Pt2Ho5Te2 in Cmce, #64, neutral Pt vacancy (VPt) | r2SCAN (remark: 4f moments left out) | change in total supercell magnetisation on introducing a vacancy: 0.00 μ_B
AlSiSe3 in P-31m, #162, neutral Se vacancy (VSe) | r2SCAN | change in total supercell magnetisation on introducing a vacancy: 0.00 μ_B